{"formula": "NiTeO3", "sg": "P63, No. 173", "case": "neutral vacancy on the O sublattice, O-rich", "xc": "r2SCAN+U", "formation energy [eV]": 3.54}
{"formula": "BiAuS2", "sg": "Pnma", "case": "neutral S vacancy, S-rich", "xc": "HSE06+D3", "formation energy [eV]": 1.25}
{"formula": "PbScIn5Hf(BO3)8", "sg": "R3, No. 146", "case": "neutral vacancy on the O sublattice, O-rich", "xc": "DFT (r2SCAN)", "formation energy [eV]": 6.05}
{"formula": "KNiH9C2O10", "sg": "P-1, No. 2", "case": "neutral vacancy on the O sublattice, O-rich", "xc": "r2SCAN+U", "formation energy [eV]": 3.38}
{"formula": "Co8Mn7CrS16", "sg": "P-4", "case": "neutral S vacancy, S-rich", "xc": "DFT (r2SCAN)", "formation energy [eV]": 4.01}
{"formula": "calcium thorium fluoride Ca2ThF6", "sg": "P63/mmc, No. 194", "case": "neutral vacancy on the Th sublattice, Th-rich", "xc": "r2SCAN+rVV10", "formation energy [eV]": -1.11}
{"formula": "Y5TaWO12", "sg": "C2", "case": "neutral W vacancy, W-rich", "xc": "DFT (r2SCAN)", "formation energy [eV]": 1.86}
{"formula": "NiThN2", "sg": "I4/mcm", "case": "neutral N vacancy, N-rich", "xc": "DFT (r2SCAN)", "formation energy [eV]": 0.97}